Computed values

* Ni substituting for Al at the Σ5 (310)[001] symmetric tilt grain boundary in θ-CuAl2, areal solute density 2.2 atoms/nm²: r²SCAN (remark: may include another fault beside the boundary) shortest Ni-Al distance 2.31 Å, shortest Ni-Cu distance 2.54 Å, expansion normal to the boundary, relative to the clean one -0.25 Å